First-principles data

crystal  symmetry  method  result  observed
RbPbMnBr5  C2/c, No. 15  r²SCAN+U+rVV10  largest sphere-integrated spin magnetisation 4.43 μ_B  -
TlBiSnS3  P21/m, No. 11  r²SCAN+rVV10  effective hole mass for density of states calculations 0.63 mₑ; N_V (300 K) 1.3e+19 per cm³; valence-band separation E_v1 − E_v2 0.22 eV  -
Y4Mg3Ni  P4/mmm  r²SCAN  imaginary dielectric function ε_2 (interband only) at 3 eV 10; imaginary dielectric function ε_2 (interband only) at 5 eV 5.5  -
K2BaHg2Se4  C2/m, No. 12  r²SCAN+rVV10  size of the Ba NMR quadrupolar coupling C_Q 50.9 MHz; highest-frequency Ba NQR line 25.7 MHz  -
siliceous ferrierite (SiO2)  Immm  r²SCAN  heat of formation -3.0 eV atom⁻¹  SiO2 (low quartz (α-quartz), P3121): formation enthalpy -910.9 kJ/mol (298 K)
Sc3Pt12Al  P4/mmm, No. 123  r²SCAN  scandium 3d density of states at the Fermi energy per eV per scandium atom 0.16; platinum 5d density of states at the Fermi energy per eV per platinum atom 0.76; aluminum 3p density of states at the Fermi energy per eV per aluminum atom 0.087  -
PbPu(BO3)2  R-3  HSE06  calculated E_gap 2.6 eV  -
CoNi14Ru  Amm2  r²SCAN  average partial charge on cobalt by Bader partitioning 0.21 e; average partial charge on nickel by Bader partitioning 0.00 e; average partial charge on ruthenium by Bader partitioning -0.16 e  -